Formula; Space group; Functional; Remark; Result
orthorhombic Bi2 Fe4 O9; #55; r2SCAN+rVV10; -; "elongation of the equilibrium shape 1.19; flatness of the equilibrium shape 1.02; share of the equilibrium shape on its main form of face 32 %; mean surface energy of the equilibrium shape 1.12 J/m²; formation energy of a 5 nm particle -1.472 eV per atom; sphericity of the equilibrium shape 0.945"
calcium ferrite-type CaAl2O4; Pnma; r2SCAN; -; "elongation of the equilibrium shape 1.046; flatness of the equilibrium shape 1.19; mean surface energy of the equilibrium shape 1.59 J/m²; formation energy of a 5 nm particle -3.176 eV per atom; sphericity of the equilibrium shape 0.94"
hexagonal Ge3 Sc10 Te3; #189; r2SCAN; -; "elongation of the equilibrium shape 1; flatness of the equilibrium shape 1.131; share of the equilibrium shape on its main form of face 49 %; mean surface energy of the equilibrium shape 0.96 J/m²; formation energy of a 5 nm particle -0.757 eV per atom; sphericity of the equilibrium shape 0.93"
Dy5Hg2Bi; I4/mcm; r2SCAN; -; "elongation of the equilibrium shape 1; flatness of the equilibrium shape 1.146; share of the equilibrium shape on its main form of face 16 %; mean surface energy of the equilibrium shape 1.06 J/m²; formation energy of a 5 nm particle -0.394 eV per atom; sphericity of the equilibrium shape 0.97"
alpha-tungsten monoboride; -; r2SCAN; -; "elongation of the equilibrium shape 1.09; flatness of the equilibrium shape 1; share of the equilibrium shape on its main form of face 63 %; mean surface energy of the equilibrium shape 2.586 J/m²; formation energy of a 5 nm particle -0.160 eV per atom; sphericity of the equilibrium shape 0.91"
orthorhombic O1 Ti3 Zn1; #63; r2SCAN; -; "elongation of the equilibrium shape 1.04; flatness of the equilibrium shape 1.03; share of the equilibrium shape on its main form of face 33 %; mean surface energy of the equilibrium shape 2.014 J/m²; formation energy of a 5 nm particle -1.090 eV per atom; sphericity of the equilibrium shape 0.95"
monoclinic Mo1 N6 Ti5; #12; r2SCAN; -; "elongation of the equilibrium shape 1; flatness of the equilibrium shape 1.01; share of the equilibrium shape on its main form of face 66 %; mean surface energy of the equilibrium shape 1.388 J/m²; formation energy of a 5 nm particle -1.553 eV per atom; sphericity of the equilibrium shape 0.81"
monoclinic As1 Ge1 Te3; #11; r2SCAN+rVV10; -; "elongation of the equilibrium shape 1.03; flatness of the equilibrium shape 1.331; share of the equilibrium shape on its main form of face 23 %; mean surface energy of the equilibrium shape 0.29 J/m²; formation energy of a 5 nm particle 0.088 eV per atom; sphericity of the equilibrium shape 0.92"
orthorhombic perovskite calcium hafnate; -; r2SCAN; -; "elongation of the equilibrium shape 1.04; flatness of the equilibrium shape 1.01; share of the equilibrium shape on its main form of face 41 %; mean surface energy of the equilibrium shape 1.45 J/m²; formation energy of a 5 nm particle -3.507 eV per atom; sphericity of the equilibrium shape 0.937"
orthorhombic Hf1 In2 O5; #63; r2SCAN; -; "elongation of the equilibrium shape 1.11; flatness of the equilibrium shape 1.04; share of the equilibrium shape on its main form of face 43 %; mean surface energy of the equilibrium shape 1.03 J/m²; formation energy of a 5 nm particle -2.382 eV per atom; sphericity of the equilibrium shape 0.875"
cubic praseodymium bismuthide (PrBi); #225; r2SCAN; -; "elongation of the equilibrium shape 1; flatness of the equilibrium shape 1; share of the equilibrium shape on its main form of face 100 %; mean surface energy of the equilibrium shape 0.52 J/m²; formation energy of a 5 nm particle -1.046 eV per atom; sphericity of the equilibrium shape 0.81"
La3Sn; Pm-3m; r2SCAN; -; "elongation of the equilibrium shape 1; flatness of the equilibrium shape 1; share of the equilibrium shape on its main form of face 50 %; mean surface energy of the equilibrium shape 0.799 J/m²; formation energy of a 5 nm particle -0.356 eV per atom; sphericity of the equilibrium shape 0.96"
hexagonal In2 Pt3; #194; r2SCAN; -; "elongation of the equilibrium shape 1; flatness of the equilibrium shape 1.16; share of the equilibrium shape on its main form of face 36 %; mean surface energy of the equilibrium shape 1.251 J/m²; formation energy of a 5 nm particle -0.398 eV per atom; sphericity of the equilibrium shape 0.95"
orthorhombic N1 Ti3 Zn1; #63; r2SCAN; -; "elongation of the equilibrium shape 1.04; flatness of the equilibrium shape 1.168; share of the equilibrium shape on its main form of face 30 %; mean surface energy of the equilibrium shape 2.17 J/m²; formation energy of a 5 nm particle -0.772 eV per atom; sphericity of the equilibrium shape 0.94"
orthorhombic silver sulphide (Ag2S); #19; r2SCAN+rVV10; with most of the surface rearranged; "elongation of the equilibrium shape 1.12; flatness of the equilibrium shape 1; share of the equilibrium shape on its main form of face 26 %; mean surface energy of the equilibrium shape 0.638 J/m²; formation energy of a 5 nm particle -0.017 eV per atom; sphericity of the equilibrium shape 0.96"
double perovskite Sr2ZnMoO6; #87; r2SCAN; -; "elongation of the equilibrium shape 1.034; flatness of the equilibrium shape 1; share of the equilibrium shape on its main form of face 26 %; mean surface energy of the equilibrium shape 1.02 J/m²; formation energy of a 5 nm particle -2.494 eV per atom; sphericity of the equilibrium shape 0.96"